Computed values

Ga6Te3SeS2, sheet; DFT (PBEsol) (remark: doubtful: it includes the strain energy of another functional's geometry); energy of mixing from Ga2TeSe and Ga2TeS as such sheets: -1.760 meV/atom